1. Al1 As3 Ga2 In1 Sb1 [Amm2]: r²SCAN first-shell In bond distance (max.) 2.708 Å
2. V2PdSi2 [Immm]: r²SCAN (remark: without LO-TO splitting) top zone-centre optical mode 516 cm⁻¹
3. Au1 Ge1 La2 [Fm-3m]: HSE06 computed band gap Eg 0.00 eV
4. S1 Se5 Ti1 Zr2 [Cm], at 1 GPa: HSE06+D3(BJ) computed band gap Eg 0.30 eV
5. In2 S3 Si2 Te3 [Cm]: rVV10 (remark: doubtful) hole conductivity effective mass (directional harmonic mean) 0.544 mₑ
6. Ge1 Si3 [R-3], -0.5% biaxial strain in the (0001) plane: r²SCAN strain energy 0.613 meV/atom, direction-averaged in-plane stress σip (positive for tension) -1.036 GPa
7. Ba1 Ga2 Mg4 Si1 [P4/mmm]: LDA enthalpy of formation -0.30 eV atom⁻¹
8. Er2 In1 O1 Sc1 [P4/mmm]: GGA-PBEsol average nearest-neighbor distance ⟨dNN⟩ 2.476 Å